Computed values

formula & symmetry & case & theory & remark & smallest bond angle (at the N core) [degrees] & largest bond angle (at the N core) [degrees] & lowest change in an atom's Voronoi volume from the bulk (at the N core) [%] & highest change in an atom's Voronoi volume from the bulk (at the N core) [%] \\
\hline
gallium nitride (GaN) & #186 & Frank–Shockley partial, Burgers vector 1/6⟨2-203⟩, line along ⟨11-20⟩, fault plane (0001), core structure: 5/7 ring, with every atom fourfold, dipole array with cores 16 Å apart & r2SCAN meta-GGA & not checked against measurements & 96 & 132 & -11.1 & 12.8 \\